When monoclinic Cu<sub>2</sub>GeO<sub>3</sub> (space group Cc) is calculated with r2SCAN meta-GGA (remark: signs depend on the cell's orientation), the e<sub>11</sub> component of the piezoelectric stress tensor is 0.60 C/m², the e<sub>12</sub> component of the piezoelectric stress tensor is 0.30 C/m², the e<sub>13</sub> component of the piezoelectric stress tensor is 0.33 C/m², the e<sub>15</sub> component of the piezoelectric stress tensor is -0.17 C/m², the e<sub>24</sub> component of the piezoelectric stress tensor is -0.41 C/m² and the e<sub>26</sub> component of the piezoelectric stress tensor is 0.01 C/m².